Computed values

1. hexagonal La2O3 [P-3m1], interstitial H next to interstitial O, charge 0, spin 1/2, about Cs symmetry, nucleus: La with 7 O at 2.30 to 3.00 Å and 1 H at 2.70 Å, 2.54 Å from the atom with the most spin, mean of 2 alike: DD-PBE0 on HSE06 geometries (remark: this charge is never the stable one; the isotropic part lacks core polarization) isotropic ¹³⁹La hyperfine coupling a -23.8 MHz, axial ¹³⁹La hyperfine coupling b (A∥ = a + 2b) -0.83 MHz
2. monoclinic hafnium zirconate [No. 7], La_Zr defect, polar orthorhombic phase, Hf and Zr in alternate (001) planes, charge +2, spin 3/2, about C1 symmetry, nucleus: La with 8 O at 2.29 to 2.91 Å, part of the defect, 4.7 Å from the atom with the most spin: r2SCAN on HSE06 geometries (remark: a lower, rearranged state exists; the ground state is unsure; the defect's images may have set the spin's place; the isotropic part lacks core polarization) isotropic ¹³⁹La hyperfine coupling a 51.3 MHz, axial ¹³⁹La hyperfine coupling b (A∥ = a + 2b) 14.6 MHz
3. α-Al2O3 [R-3c], La on Al's site, charge +1, spin 1/2, about C1 symmetry, nucleus: La with 10 O at 2.14 to 3.05 Å, part of the defect, 4.12 Å from the atom with the most spin: r2SCAN on HSE06 geometries (remark: the isotropic part lacks core polarization) isotropic ¹³⁹La hyperfine coupling a 39.4 MHz, axial ¹³⁹La hyperfine coupling b (A∥ = a + 2b) 64.5 MHz
4. monoclinic hafnium dioxide [No. 14], La_Hf–H_i center, charge -1, spin 1/2, about C1 symmetry, nucleus: La with 7 O at 2.24 to 2.48 Å and 1 H at 2.83 Å, part of the defect, 3.51 Å from the atom with the most spin: PBEsol on HSE06 geometries (remark: hardly checked against measurements for such a metal; this charge is never the stable one; the isotropic part lacks core polarization) isotropic ¹³⁹La hyperfine coupling a -2.31 MHz, axial ¹³⁹La hyperfine coupling b (A∥ = a + 2b) 1.07 MHz